Simulation summary

With r²SCAN, of the electrons alone, we obtain for the barium lanthanum copper sulfide BaLaCuS3 (space group P21/m, #11) a refractive index (RI) of 2.370 and a birefringence of 0.214.
With r²SCAN, of the electrons alone, at long wavelengths, we obtain for RbAlO2 (space group Fd-3m) a refractive index (RI) of 1.631 and a birefringence of 0.000.
Calculations on GaBr2O4(ClO2) (space group P1) with r²SCAN, of the electrons alone, at long wavelengths yield a refractive index (RI) of 1.710 and a birefringence of 0.364.
With r²SCAN, of the electrons alone, at long wavelengths, we obtain for NbO(AsO4) (space group P4/n, #85) a refractive index (RI) of 2.017 and a birefringence of 0.056.